crystal, space group, system, method, remark, result
elementary step CH3CH(CH3)OH* → CH3CH(CH2)OH* + H* on CH2CHCH2-covered Ru(0001) with 2.9 preadsorbed CH2CHCH2 per nm², -, surface cell area 1.02 nm², harmonic transition-state theory on r2SCAN+rVV10//rev-vdW-DF2, "the same calculation in rev-vdW-DF2 missed its lab check on clean surfaces' barriers; may be too fast, as any rise to the separated fragments isn't counted", "200 °C forward rate constant, log10(k/s⁻¹) 5.5; 300 °C forward rate constant, log10(k/s⁻¹) 6.6; 400 °C forward rate constant, log10(k/s⁻¹) 7.5"
bare InP(110), -, "O atom (bonded to O, and to In of the surface) of intact adsorbed O2, coverage 0.68 per nm²", HSE06 ΔSCF on r2SCAN+rVV10 geometries, "not checked against measurements; a bond of the surface opens; less sure, as electrons probably drifted into a level that the hole pulls down", shift in O 1s core ionisation energy relative to oxygen attached to 2 H in H2O gas -4.05 eV
wurtzite aluminum nitride, P63mc, "Ga–vacancy defect pair (Ga_Al–Va_Al), charge 0, spin 3/2, about Cs symmetry, nucleus: N with 3 Al at 1.86 to 1.88 Å, with the most spin, mean of 2 alike", HSE06, -, l = 1 component of the spin population in the atom's PAW sphere 0.454 electrons
orthorhombic lead zirconate, -, "Cr-on-Pb substitution, 4-fold oxygen-coordinated 4g site, mean bond distance 2.50 Å", r2SCAN with HSE06 band edges, a further charge may be stable; this method missed its lab check, lowest thermodynamically stable charge state -2 e
F on O's site in amorphous InGaZnO4 (cooled at 3 K/ps), -, "at an O site originally bonded to Ga at 1.89 Å, Ga at 1.89 Å, Ga at 1.92 Å, Fermi level at the conduction band minimum, against ½F2 and ½O2", r²SCAN, a learned potential made the glass; not checked against measurements; one site in one model; includes a lasting rearrangement of the glass, "defect formation energy, q = +1 -1.57 eV"
α-Al2O3, R-3c, "Ir on Al's site, charge -2, spin 1, about C3 symmetry, nucleus: Al with 6 O at 1.78 to 2.00 Å, 3.63 Å from the atom with the most spin, mean of 3 alike", DD-PBE0 on HSE06 geometries, this charge is never the stable one, ²⁷Al C_Q -6.87 MHz; net spin within the atom's Voronoi cell 0.002 electrons
"hydroxylated monoclinic ZrO2(-111), with 4.5 bridging OH per nm²", -, "reaction O-H* + ZnEt2 → O-ZnEt* + C2H6 (first ligand exchange), 1.33 nm² supercell", rev-vdW-DF2//r2SCAN+rVV10, not checked against measurements, "energy of the separated products relative to the separated reactants -1.17 eV; net energy change from isolated reactants to isolated products at the most favorable site examined -1.51 eV; energy of the adsorbed products relative to the separated reactants, prior to desorption -1.38 eV; desorption energy E_des of the gaseous product 0.21 eV"
second transition state in the aqueous oxidation of the Si-C bond of SiF3-CH2SiH3 (a cluster model of SiC or SiCO) by H2SO5, -, "3 further explicit waters, etchant at 1 mol/L, its parts already together, multistep oxidation; at this point: C-O forms, Si-C breaks, O-O breaks and H transfer", ωB97M-V/SMD//B3LYP-D4, "probably too high, as this functional overestimates saddles with a long O-O bond", Wiberg index of the scissile Si–C bond to the leaving group 0.48; partial charge on the central Si from IAO population analysis 1.98 e; q_IAO(leaving C) -0.99 e